r²SCAN+rVV10 run on CsCl-type ThTe(100)/orthorhombic Zn2SnO4(001) [spinel (100)] junction finished: d_min (film–substrate) = 2.14 Å, interface dipole barrier = 0.07 eV